Calculated properties

We ran r²SCAN, from the optical spectrum on Li2MgSb (space group F-43m) and found that its intraband plasma frequency is 4.38 eV.
When Zr2Ag2Tl (space group I4/mmm, No. 139) is calculated with r²SCAN, from the optical spectrum, the intraband plasma frequency is 4.64 eV.
We ran r²SCAN, from the optical spectrum on LuPdPb (space group P-62m, No. 189) and found that its intraband plasma frequency is 3.41 eV.
We ran r²SCAN, from the optical spectrum on PdInSn (space group Pnma) and found that its intraband plasma frequency is 6.29 eV.
We ran r²SCAN+rVV10, from the optical spectrum on CaCuI (space group P-3m1, No. 164) and found that its intraband plasma frequency is 2.99 eV.
When KCu4Se3 (space group P4/mmm, No. 123) is calculated with r²SCAN+rVV10, from the optical spectrum, the intraband plasma frequency is 2.31 eV.
We ran PBEsol, from the optical spectrum on PdAl2 (space group Fm-3m, No. 225) (wavelength: 633, thickness: 10) and found that its intraband plasma frequency is 8.37 eV.
When Pt3ZnAl5 (space group I-4m2, No. 119) is calculated with r²SCAN+rVV10, from the optical spectrum, the intraband plasma frequency is 7.23 eV.
When PdCu4Ga2 (space group R-3m, No. 166) (wavelength: 800, thickness: 10) is calculated with PBEsol, from the optical spectrum, the intraband plasma frequency is 8.03 eV.
We ran r²SCAN, from the optical spectrum on Sr2Mg3Al (space group R-3m) and found that its intraband plasma frequency is 4.33 eV.
When cubic perovskite SrNbO3 (space group Pm-3m) (wavelength: 633, thickness: 10) is calculated with PBE, from the optical spectrum, the intraband plasma frequency is 4.71 eV.
We ran r²SCAN, from the optical spectrum on CaHg2 (space group P6/mmm, No. 191) and found that its intraband plasma frequency is 5.24 eV.
When CaAgCd (space group Pnma, No. 62) is calculated with r²SCAN, from the optical spectrum, the intraband plasma frequency is 4.75 eV.
When Li4AuH3 (space group R-3m, No. 166) is calculated with r²SCAN, from the optical spectrum, the intraband plasma frequency is 4.27 eV.
We ran r²SCAN, from the optical spectrum on Na8Pd3As (space group R-3m, No. 166) and found that its intraband plasma frequency is 3.17 eV.
When BaCaPd (space group I4mm, No. 107) (wavelength: 532, thickness: 10) is calculated with PBEsol, from the optical spectrum, the intraband plasma frequency is 1.48 eV.